1. Ca3Al3NbSi2O14 [P321]: DFT-HSE06 volume 11.9 Å³/atom
2. sodium bismuth sulfide (NaBiS₂) [I4₁/amd, #141], (101) slab: DFT-r2SCAN surface energy 0.32 J/m2
3. Ba [Im-3m]: r2SCAN+rVV10 density 3.63 g/cm³, cohesive energy 2.23 eV/atom, states at Fermi level 1.137 per eV per atom [lab value: density 3.6 g/cm³ (298 K, from structural data), cohesive energy 42.5 kcal/mol (bcc, heat of sublimation)]
4. TlIn₁₆Se₇S₁₆ [Pmm2, #25], NM calculation: HSEsol formation energy -0.59 eV/atom
5. Ti₂GaN [Cmcm, #63], (011) slab: DFT-r2SCAN surface energy 1.76 J/m2
6. TiNb₇N₁₂ [Pmm2, #25]: DFT-r2SCAN density 7.06 g/cm³, energy above competing phases 82 meV/atom, cohesive energy 6.49 eV/atom, states at Fermi level 0.20 per eV per atom
7. Ba₂La₂Cu₁₃ [R-3m, #166]: DFT-r2SCAN density 6.14 g/cm³, energy above competing phases 50 meV/atom, cohesive energy 3.74 eV/atom, states at Fermi level 0.46 per eV per atom
8. Ba₃AlO₃NH₂ [Fmm2, #42]: DFT-HSE06 calculated least direct gap 4.54 eV
9. Zr₂Te [P4/nmm, #129]: r2SCAN+rVV10 formation energy -0.69 eV/atom
10. Ge31MoTe8Se24 [Cm]: r2SCAN+rVV10 volume 24.2 Å³/atom
11. AlRuO₄ [I4₁md, #109]: DFT-r2SCAN density 5.44 g/cm³, cohesive energy 5.53 eV/atom
12. thallous phosphate (Tl₃PO₄) [P6₃, #173]: r2SCAN+rVV10 volume 18.6 Å³/atom